Simulation summary

Within r2SCAN+rVV10, tetragonal AuK$_{2}$CsO (I4/mcm, No. 140) is found to have a volume of 31 Å³/atom.
hexagonal YHTe (P$\bar{6}$m2, No. 187) was studied in r2SCAN+rVV10, where its volume equals 19 Å³/atom.